Computed values

compound; symmetry; system; method; CBM depth below vacuum [eV]
MgHg3Te4; Pmn21; (100) surface, ending in Hg2Te2 over MgHgTe2, from the bulk band edges; r2SCAN+rVV10; 4.79